{"compound": "ZnInAlS4", "space_group": "I-4", "method": "OFR2", "directionally averaged hole effective mass (harmonic mean) [mₑ]": 0.526}
{"compound": "InGaB2N4", "space_group": "I-42m, #121", "system": "at a pressure of 1.5 GPa", "method": "HSE06", "calculated lowest direct band-gap energy E_dir [eV]": 3.334}
{"compound": "lithium aluminum rhodium oxide Li2AlRhO4", "space_group": "P2/m, #10", "method": "r²SCAN", "ρ [g cm⁻³]": 4.939, "average nearest-neighbor distance [Å]": 1.985, "lattice constant a [Å]": 5.034, "cell length b [Å]": 2.899, "lattice parameter c [Å]": 5.085, "β (conventional cell) [deg]": 109.7}
{"compound": "TaW2 intermetallic", "space_group": "Cmme, #67", "method": "EAM (force field)", "cell volume per atom [A^3/atom]": 16.5}
{"compound": "FrCdICl2", "space_group": "P4/mmm, #123", "method": "LDA+SOC", "directionally averaged hole effective mass (harmonic mean) [mₑ]": 0.444, "shear modulus (VRH average) [GPa]": 15.44, "isotropic Young's modulus in the Voigt–Reuss–Hill (VRH) scheme [GPa]": 40.56, "highest phonon frequency at q = 0 for the cell used in the calculation [cm-1]": 202.5, "ν_VRH": 0.313, "longitudinal wave velocity of the polycrystalline aggregate [km s⁻¹]": 3.163}
{"compound": "Hf2S4BrCl3", "space_group": "P1", "method": "PET-MAD-S 1.6+D3(BJ) (machine-learned potential)", "shear modulus (VRH average) [GPa]": 13.71, "isotropic Young's modulus in the Voigt–Reuss–Hill (VRH) scheme [GPa]": 34.62, "highest phonon frequency at q = 0 for the cell used in the calculation [cm-1]": 538.6, "mixing energy relative to HfS2Br2 and HfS2Cl2 in the P-1 structure [meV/atom]": 1.294, "ν_VRH": 0.263}
{"compound": "barium silver nitride BaAgN2", "space_group": "P4/mmm, #123", "method": "HSE06", "calculated Eg [eV]": 0.00}
{"compound": "Ag2CuPSe4", "space_group": "I-4, #82", "method": "MACE-MPA-0 (machine-learned potential)", "enthalpy of formation [eV atom⁻¹]": -0.13}
{"compound": "tantalum diarsenide", "space_group": "P4/nmm, #129", "method": "PET-OMAD-S (machine-learned potential)", "cell volume per atom [A^3/atom]": 17.3}
{"compound": "Ga3AlPAs3", "space_group": "Amm2, #38", "system": "(001) biaxial strain, ε = +0.75%", "method": "GFN1-xTB (tight binding)", "ΔE vs. the undeformed cell [meV/atom]": 0.672, "mean in-plane stress (negative in compression) [GPa]": 0.595}
{"compound": "La4ZnIn intermetallic", "space_group": "P4/mmm, #123", "method": "PET-MAD-S 1.6 (machine-learned potential)", "remark": "without LO-TO splitting", "highest-frequency Γ mode without LO–TO splitting [cm-1]": 116}
{"compound": "BeCdGe2As4", "space_group": "I-4, #82", "method": "PET-OMAD-S (machine-learned potential)", "remark": "without LO-TO splitting", "highest-frequency Γ mode without LO–TO splitting [cm-1]": 487}